DFT results

[revTPSS] MnReIr10 (C2/m, No. 12): DOS near EF (about ±0.4 eV) = 0.856 states/eV per atom, spin polarization near the Fermi level = 16.53 %, largest atomic spin magnetic moment = 2.850 μB